sX-LDA predicts that the (110) face of Fr₃FeF₆ [Fm3̄m, No. 225] (thickness t = 10.1 Å) has a largest spin moment on one atom of 4.605 μB. PBEsol predicts that TaNbWMo [F4̄3m, No. 216] (remark: without LO-TO splitting) has a highest zone-center phonon frequency of 243 cm-1. PBEsol predicts that the Co_Rh defect in BiRhF₆ [R3̄, No. 148] (substituted fraction x = 1/4) has a net spin moment of the cell of 3.985 μB and a largest spin moment on one atom of 2.968 μB. PBEsol+DMFT gives PbCo₂F₆ [P3̄1m, No. 162] a largest lasting moment of a d shell in the paramagnet of 2.927 μB and a largest instantaneous moment of a d shell of 2.939 μB. HSE06 predicts that the Ru_Cr defect in CrIr₃ [Pm3̄m, No. 221] (substituted fraction x = 1/8) (remark: doubtful) has a net spin moment of the cell of 12.12 μB. r2SCAN gives the (10-10) surface of Zr6SnBi2 [P-62m] (13.3 Å film) a density of states within about 0.2 eV of the Fermi level of 0.858 states/eV per atom. r2SCAN predicts that the (112̄0) face of PdNiAuIn₂ [P3m1, No. 156] (thickness t = 8.8 Å) has a surface energy of 0.95 J/m2. HISS gives BaY3Ru [Pmma] a density of states within about 0.2 eV of the Fermi level of 0.742 states/eV per atom. WC predicts that the (001) face of TaW₃Mo₈ [Immm, No. 71] (thickness t = 9.4 Å) has a density of states within about 0.2 eV of the Fermi level of 1.003 states/eV per atom. r2SCAN+SOC gives La₂AgCu₃Al₄ [P4̄m2, No. 115] a density of states within about 0.4 eV of the Fermi level of 0.586 states/eV per atom. r2SCAN predicts that the neutral V_H defect (site 1 of 2) in HfSeH₂ [R3m, No. 160] (32 atoms per supercell) (remark: doubtful: the moment doesn't fit the electron count, so bands are partly filled on this k-mesh) has a net spin moment of the cell of 0.778 μB and a largest spin moment on one atom of 0.055 μB. PBEsol predicts that the Fe_Rh defect in LaRhIn₂ [Cmcm, No. 63] (substituted fraction x = 1/8) has a density of states within about 0.4 eV of the Fermi level of 0.476 states/eV per atom.